Calculated properties

Within rev-vdW-DF2, atomic Ti adsorbed on Al-terminated γ-TiAl(110) precovered with 15.3 Al per nm² (1.37 nm² cell) (remark: this method missed its lab check on clean surfaces) is found to have a ΔE$_{form}$ vs. Ti(s) of 0.71 eV and a change in adsorption energy relative to the clean surface (positive = weaker binding) of 0.13 eV.